Computed values

compound & system & method & remark & electric quadrupole coupling constant C_Q of the O-17 nucleus [MHz] \\
\hline
low-density amorphous InGaZnO$_{4}$ (4.75 g/cm³) & O atom (bonded to 1 In, 1 Ga and 2 Zn at 1.86 to 2.34 Å), defect-free, quenched sample 8 & r2SCAN with semicore states & such values missed their lab check; a learned potential made the glass & 2.80 \\